CrAgTl2S4 (space group C2/c) / HSE / computed E_g (direct): 0.69 eV
Ag2IrCl8 (space group C2/m) / HSE / computed E_g (direct): 1.04 eV
HfCsHTe2 (space group P21/m) / r2SCAN+rVV10 / computed E_g (direct): 1.13 eV / computed E_gap with SO coupling: 0.99 eV
PaZnBa2S5 (space group Cmc21) / r2SCAN+rVV10 / computed E_g (direct): 0.33 eV / computed E_gap with SO coupling: 0.17 eV
Be2Li2RbH7 (space group Pnma) / HSE / computed E_g (direct): 5.78 eV / computed E_gap with SO coupling: 5.37 eV
BaBiO4B (space group C2/m) / HSE / computed E_g (direct): 4.62 eV / computed E_gap with SO coupling: 4.02 eV / computed smallest direct gap including spin–orbit coupling (SOC): 4.48 eV
Sc2CeLi3Te6 (space group C2/m) / HSE / computed E_g (direct): 1.47 eV
TaNiLaSrO6 (space group Cm) / HSE / computed E_g (direct): 4.02 eV / computed E_gap with SO coupling: 3.85 eV
C6H8CuIN2 (space group P21/c) / HSE / computed E_g (direct): 2.23 eV / computed E_gap with SO coupling: 1.69 eV / computed smallest direct gap including spin–orbit coupling (SOC): 2.15 eV
HgTlI (space group P4/nmm) / HSE / computed E_g (direct): 1.56 eV / computed E_gap with SO coupling: 0.34 eV / computed smallest direct gap including spin–orbit coupling (SOC): 1.35 eV
Sc5KSe8 (space group C2/m) / HSE / computed E_g (direct): 2.05 eV / computed E_gap with SO coupling: 1.75 eV / computed smallest direct gap including spin–orbit coupling (SOC): 1.93 eV
Sn2SBrCl (space group P2/c) / HSE / computed E_g (direct): 1.75 eV / computed E_gap with SO coupling: 1.38 eV / computed smallest direct gap including spin–orbit coupling (SOC): 1.72 eV
C12H14Cl2N2OS (space group P-1) / r2SCAN+rVV10 / computed E_g (direct): 3.02 eV
pyrochlore calcium pyroantimonate / GW (G0W0 from r2SCAN) / computed E_g (direct): 2.22 eV / QP weight at the VBM: 0.75 / Z_CBM: 0.82 / computed E_gap with SO coupling: 2.22 eV / computed smallest direct gap including spin–orbit coupling (SOC): 2.22 eV [experiment: Ca2Sb2O7 (Imma): band gap 4.02 eV]
VLiN2 (space group I-42d) / HSE / computed E_g (direct): 2.68 eV / computed E_gap with SO coupling: 2.26 eV
Ag2Ni3HP3O12 (space group Ima2) / HSE / computed E_g (direct): 3.70 eV
CsBaSb (space group P4/nmm) / r2SCAN+rVV10 / computed E_g (direct): 1.47 eV / computed E_gap with SO coupling: 1.36 eV
C16H18Cl2N2OZn (space group P-1) / HSE / computed E_g (direct): 2.68 eV / computed E_gap with SO coupling: 2.62 eV
Sc3RbO5 (space group Pnma) / HSE / computed E_g (direct): 5.62 eV / computed E_gap with SO coupling: 5.62 eV
CeLaO2S (space group P3m1) / HSE / computed E_g (direct): 2.75 eV
Cu2NiSnS4 (space group P1) / HSE / computed E_g (direct): 1.24 eV
C16H12Cu2HgI4N2S (space group C2/c) / HSE / computed E_g (direct): 2.45 eV / computed E_gap with SO coupling: 2.36 eV / computed smallest direct gap including spin–orbit coupling (SOC): 2.36 eV
NiMg2F6 (space group P42/mnm) / HSE / computed E_g (direct): 6.64 eV
Cr3P4O14 (space group P-1) / HSE / computed E_g (direct): 3.39 eV
C18H20Ag2N4O6S2 (space group P-1) / HSE / computed E_g (direct): 3.65 eV / computed E_gap with SO coupling: 3.63 eV
Ag3PO4 (silver phosphate) (space group C2/c) / GW (G0W0 from r2SCAN) / computed E_g (direct): 2.66 eV / QP weight at the VBM: 0.75 / Z_CBM: 0.79 / computed E_gap with SO coupling: 2.06 eV / computed smallest direct gap including spin–orbit coupling (SOC): 2.64 eV
NpBr4 (neptunium tetrabromide) (space group P2/c) / r2SCAN+rVV10 / computed E_g (direct): 1.11 eV
BeMgB14 (space group Imma) / HSE / computed E_g (direct): 2.19 eV / computed E_gap with SO coupling: 1.63 eV
CeSe2Cl2 (space group C2/m) / HSE / computed E_g (direct): 1.33 eV / computed E_gap with SO coupling: 1.18 eV
PuZnBa2S5 (space group Cmc21) / HSE / computed E_g (direct): 1.65 eV
BiKTe2 (space group R-3m) / HSE / computed E_g (direct): 1.89 eV / computed E_gap with SO coupling: 0.82 eV / computed smallest direct gap including spin–orbit coupling (SOC): 0.92 eV
AgCaAs (space group P63mc) / HSE / computed E_g (direct): 0.52 eV / computed E_gap with SO coupling: 0.46 eV / computed smallest direct gap including spin–orbit coupling (SOC): 0.46 eV